DFT results

GeSb₂Te₄, 2D sheet by SevenNet-0 (machine-learned potential) (remark: without LO-TO splitting) → highest Γ-point phonon frequency 167 cm⁻¹
Be2C (space group Fm-3m), -1.5% uniaxial strain along [111] by DFT (PBE) → me* 0.30 m0
tetragonal Cs₃MgBr₅ (space group No. 140) by r2SCAN meta-GGA → me* 0.36 m0
rhombohedral B₅P₃N₂ (space group No. 160) by DFT (PBEsol) → me* 0.41 m0
Na3PO4 (space group I-42m), on the lattice of Na3VO4 by DFT (PBE) (remark: without LO-TO splitting) → highest Γ-point phonon frequency 926 cm⁻¹
GaAl4As5 (space group Cm) by DFT (PBEsol) → calculated minimum direct band gap 1.541 eV
orthorhombic HgZn₃S₂Se₂ (space group No. 38), +2% biaxial strain in the (010) plane by DFT (PBEsol) → calculated minimum direct band gap 0.514 eV
VReS₄, 2D sheet by r2SCAN meta-GGA → me* 0.53 m0
orthorhombic MnFeNiO₄ (space group No. 74) by DFT (PBEsol) → calculated E_gap 0.00 eV
orthorhombic TiMo (space group No. 65), +3.38% shear strain between [100] and [010] by DFT-LDA → density of electronic states g(E) within roughly 0.2 eV on either side of the Fermi level 1.061 states/eV per atom, avg. Fermi velocity vF 4.928 10⁵ m/s, strain energy 2.692 meV per atom, shear stress component 1.652 GPa
HfW3C2 (space group P63/mmc) by BLYP (remark: doubtful: it includes the strain energy of another functional's geometry) → formation energy per atom 0.14 eV atom⁻¹
TaSbSe5 (space group I4mm) by DFT (PBE) → volume 47.0 Å3/atom